Be2B2O5 (space group Cm), temperature: 300
functional: DFT-HSE06
phonon thermal conductivity along c at 300 K from Boltzmann transport calculations with the HSE06 hybrid functional: 66.56 W/m-K